compound  symmetry  method  result
TaNbPt  Fmm2  r²SCAN  plasma frequency 5.84 eV; r.m.s. Fermi speed 5.44 ×10⁵ m/s; ρ·λ 8.23 ×10⁻¹⁶ Ω m²; ħω_p,min 4.98 eV; largest intraband plasma frequency 7.13 eV; ρ × λ (best axis) 5.26 ×10⁻¹⁶ Ω m²
Sc-Pd-Al compound Sc2Pd6Al  R-3m  r²SCAN  plasma frequency 4.79 eV; r.m.s. Fermi speed 6.91 ×10⁵ m/s; ρ·λ 15.3 ×10⁻¹⁶ Ω m²; ħω_p,min 3.83 eV; largest intraband plasma frequency 6.28 eV; ρ × λ (best axis) 9.06 ×10⁻¹⁶ Ω m²
titanium vanadium carbide Ti2VC3  Immm  r²SCAN  plasma frequency 4.67 eV; r.m.s. Fermi speed 4.89 ×10⁵ m/s; ρ·λ 11.7 ×10⁻¹⁶ Ω m²; ħω_p,min 4.04 eV; largest intraband plasma frequency 4.97 eV; ρ × λ (best axis) 10.3 ×10⁻¹⁶ Ω m²
indium sulfide In2S  P31m  r²SCAN+rVV10  plasma frequency 1.35 eV; r.m.s. Fermi speed 3.81 ×10⁵ m/s; ρ·λ 110 ×10⁻¹⁶ Ω m²; ħω_p,min 1.11 eV; largest intraband plasma frequency 1.45 eV; ρ × λ (best axis) 97.9 ×10⁻¹⁶ Ω m²
lanthanum tin oxide La10Sn4O3  I4/mmm  r²SCAN  plasma frequency 3.10 eV; r.m.s. Fermi speed 3.41 ×10⁵ m/s; ρ·λ 18.6 ×10⁻¹⁶ Ω m²; ħω_p,min 1.82 eV; largest intraband plasma frequency 3.58 eV; ρ × λ (best axis) 14.2 ×10⁻¹⁶ Ω m²
La-Au-Ga compound La2Au3Ga  Pmm2  r²SCAN  plasma frequency 3.64 eV; r.m.s. Fermi speed 4.61 ×10⁵ m/s; ρ·λ 18.9 ×10⁻¹⁶ Ω m²; ħω_p,min 3.08 eV; largest intraband plasma frequency 3.95 eV; ρ × λ (best axis) 16.6 ×10⁻¹⁶ Ω m²
Sc-Mg-Ni compound ScMgNi4  F-43m  r²SCAN  plasma frequency 3.94 eV; r.m.s. Fermi speed 3.56 ×10⁵ m/s; ρ·λ 11.6 ×10⁻¹⁶ Ω m²
MnIr4Al5  P4/mmm  r²SCAN  plasma frequency 3.75 eV; r.m.s. Fermi speed 6.58 ×10⁵ m/s; ρ·λ 25.1 ×10⁻¹⁶ Ω m²; ħω_p,min 2.92 eV; largest intraband plasma frequency 4.11 eV; ρ × λ (best axis) 20.9 ×10⁻¹⁶ Ω m²